Crystal  Space group  System  Theory  Result
tetragonal MnPt4  I4/m  -  r²SCAN  crystallographic density D_x 18.35 g/cm^3; energy above the lowest-energy combination of other phases 68 meV per atom; cohesive energy 5.54 eV/atom; total density of states (TDOS) at E_F 1.09 per eV per atom
cubic GaLa3O  Pm-3m  -  GGA-PBEsol  crystallographic density D_x 6.92 g/cm^3; total density of states (TDOS) at E_F 0.60 per eV per atom
monoclinic C3Ca3S  P21/m  without spin polarization  r²SCAN  crystallographic density D_x 2.44 g/cm^3
monoclinic Br4SeW  Cc  -  r²SCAN  crystallographic density D_x 4.80 g/cm^3; energy above the lowest-energy combination of other phases 8 meV per atom; cohesive energy 3.18 eV/atom